3R-NbS2 [R3m], (01-18) surface / r²SCAN+rVV10 / surface energy 0.67 J/m2
Cu<sub>3</sub>RuO<sub>6</sub> [R-3], (12-32) face / DFT-r2SCAN / surface energy 0.74 J/m2
ZnAl2GeN4 [Pmn21], (120) surface / r²SCAN+rVV10 / surface energy 2.34 J/m2
Nd3Cu4Ge4 [Immm], (011) surface / DFT-r2SCAN / surface energy 1.23 J/m2
PdInSb [F-43m], (100) face / DFT-r2SCAN / surface energy 0.68 J/m2
Zr<sub>3</sub>Ti<sub>2</sub>Ga<sub>3</sub> [P6<sub>3</sub>/mcm], (10-10) face / r²SCAN+rVV10 / surface energy 2.13 J/m2
CaLu<sub>2</sub>O<sub>4</sub> [Cmcm], (130) face / DFT-r2SCAN / surface energy 1.12 J/m2
Nb<sub>5</sub>AlC<sub>2</sub> [Immm], (011) face / DFT-r2SCAN / surface energy 2.30 J/m2
Sc<sub>16</sub>MnAl<sub>47</sub> [I4/mmm], (101) face / DFT-r2SCAN / surface energy 1.38 J/m2
V<sub>5</sub>Si<sub>4</sub> [Pnma], (110) face / DFT-r2SCAN / surface energy 2.23 J/m2
Nb<sub>2</sub>Co<sub>3</sub>Ge [P6<sub>3</sub>/mmc], (11-22) face / DFT-r2SCAN / surface energy 2.48 J/m2
MgSeO<sub>4</sub> [Cmcm], (112) face / r²SCAN+rVV10 / surface energy 0.73 J/m2